* monoclinic Co₇Ge₃ [C2/m, monoclinic], (1 0 1) facet: r2SCAN surface energy 1.55 J/m2
* tetragonal MnFe₄Ga₃ [I4/mmm, tetragonal]: r2SCAN largest atomic moment 3.53 μB, magnetisation 0.00 T, size of the spin polarisation at Fermi level 0.00 %, lead of parallel spins over the best other order -5 meV per magnetic atom
* rhombohedral tetraaluminium tricarbide: HSE06 calculated least direct gap 2.90 eV
* IrCuSi2 [P-3m1]: r2SCAN density 9.11 g/cm³, energy above competing phases 83 meV/atom, cohesive energy 5.47 eV/atom, states at Fermi level 0.29 per eV per atom
* monoclinic MnPdGe₂ [P2/m, monoclinic]: r2SCAN volume 16.3 Å³/atom
* trigonal Mg₂ZnP₂ [P3m1, trigonal], (011̄2) facet: r2SCAN surface energy 0.73 J/m2
* monoclinic Au₂GeMoO₆ [P2₁/m, monoclinic]: r2SCAN calculated least direct gap 0.98 eV
* ScCo3Ge3 [C2/m]: r2SCAN magnetic moment 0.00 μB/atom
* HfGe2N4 [Pnma]: r2SCAN volume 11.9 Å³/atom
* Ta2Se5 [Pm]: r²SCAN+rVV10 formation energy -0.81 eV/atom
* Zr4TaB2 [Cmc21]: r2SCAN density 7.95 g/cm³, energy above competing phases 32 meV/atom, cohesive energy 6.61 eV/atom, states at Fermi level 0.51 per eV per atom
* monoclinic Zr₅O₃ [C2, monoclinic]: r2SCAN density 6.66 g/cm³, energy above competing phases 22 meV/atom, cohesive energy 6.81 eV/atom, states at Fermi level 0.26 per eV per atom